Calculations on an O atom (bonded to 3 In and 1 Ga; 3.22 Å from the defect) at interstitial H (charge +1; as a hydroxyl; nearest metals In at 2.7 Å, Zn at 2.8 Å, In at 2.8 Å, In at 3.1 Å and In at 3.1 Å) in melt-quenched amorphous InGaZnO₄ (quench rate 270 K/ps) with HSE06 on r2SCAN geometries (remark: such values missed their lab check; a learned potential made the glass; includes a lasting rearrangement of the glass) yield a nuclear quadrupole coupling constant C_Q of ¹⁷O of -3.37 MHz.